{"compound": "BrINbSe₂", "space_group": "No. 2", "system": "isolated sheet, number of layers: 2", "method": "HSE12s", "electron affinity (EA) [eV]": 3.91}
{"compound": "VWCr2", "space_group": "Fm-3m", "method": "r2SCAN", "lattice parameter a [Å]": 5.915, "crystal density [g/cm3]": 10.87, "mean distance to the closest neighbouring atom [Å]": 2.561, "smallest interatomic separation [Å]": 2.561}
{"compound": "Y₂Sn₃Sb (yttrium tin antimonide)", "space_group": "No. 141", "system": "neutral Neᵢ, pure-element reservoirs, 24-atom supercell", "method": "PBEsol", "energy of formation [eV]": 3.24}
{"compound": "intermetallic CaAu₁₀Ag₂", "space_group": "No. 2", "system": "neutral Agᵢ, 26-atom simulation cell", "method": "SOGGA11", "average DOS within approximately ±0.4 eV of the Fermi level [states/eV per atom]": 0.283}
{"compound": "BrF₃PdRb₂", "space_group": "No. 38", "system": "(110) slab, 5.4 Å thin film", "method": "r2SCAN", "remark": "doubtful: the cells may differ in a second way, such as a distortion that only some of them made, so their differences needn't come from the stated change", "VBM depth below vacuum [eV]": 4.97}
{"compound": "Na₄InBr₅ (sodium indium bromide)", "space_group": "No. 87", "system": "(100) slab, 14.4 Å thin film", "method": "r2SCAN", "γ_surf [J/m^2]": 0.18}
{"compound": "ZrSn₄S₁₀ (zirconium tin sulfide)", "space_group": "No. 12", "method": "r2SCAN+D3(BJ)", "lattice parameter a [Å]": 22.36, "cell parameter along the b axis [Å]": 3.659, "cell length c [Å]": 8.763, "crystal density [g/cm3]": 4.257, "mean distance to the closest neighbouring atom [Å]": 2.562, "lattice angle β of the conventional cell [deg]": 105.2}
{"compound": "KLiCu₂Cl₄ (potassium lithium copper chloride)", "space_group": "No. 23", "system": "(001) slab, 4.0 Å thin film", "method": "HISS", "VBM depth below vacuum [eV]": 7.02}
{"compound": "Au6Cu", "space_group": "I4/mmm", "method": "r2SCAN", "remark": "doubtful: the cells may differ in a second way, such as a distortion that only some of them made, so their differences needn't come from the stated change", "crystal density [g/cm3]": 17.70, "mean distance to the closest neighbouring atom [Å]": 2.802, "lattice parameter a [Å]": 2.938, "cell length c [Å]": 27.06, "average bond length from Au to its 12 closest atoms [Å]": 2.893}
{"compound": "HfTiTaPd", "space_group": "P4mm", "system": "(110) surface, 9.1 Å film", "method": "HSE06", "average DOS within approximately ±0.2 eV of the Fermi level [states/eV per atom]": 0.731}
{"compound": "Mg₂S₆SeZn₅", "space_group": "No. 160", "system": "In_Zn (site 5 of 5), site fraction 1/15", "method": "r2SCAN+D3(BJ)", "remark": "doubtful: the moment doesn't fit the electron count, so bands are partly filled on this k-mesh", "total magnetic moment per cell [μB]": 0.875, "largest local magnetic moment (spin contribution) [μB]": 0.231}
{"compound": "CsCdN3O6", "space_group": "R3", "system": "S substituting for N, 16.7% S", "method": "PBEsol", "remark": "doubtful", "calculated largest gap near E_F [eV]": 1.018}
{"compound": "B₂CLu", "space_group": "No. 55", "system": "neutral C_B (next to 2 B and 1 C), 32-atom simulation cell", "method": "r2SCAN", "mean radial displacement of the defect's first coordination shell (positive outward) [Å]": -0.069, "maximum host-atom displacement [Å]": 0.075}
{"compound": "BaVF₆ (barium vanadium fluoride)", "space_group": "No. 166", "system": "(112̄0) slab, 7.4 Å thin film", "method": "r2SCAN+rVV10", "VBM depth below vacuum [eV]": 6.38}
{"compound": "In₂Ga₃AlSb₆ (indium gallium aluminum antimonide)", "space_group": "No. 115", "method": "rev-vdW-DF2", "calculated HOMO-LUMO gap [eV]": 0.000}
{"compound": "ScIn₂Al₂N₅ (scandium indium aluminum nitride)", "space_group": "No. 8", "method": "DSH", "calculated E_g [eV]": 3.08}